DFT results

We ran PBEsol on BaSrZr2O6 in Amm2 and found that its energy of formation is -3.4 eV/atom.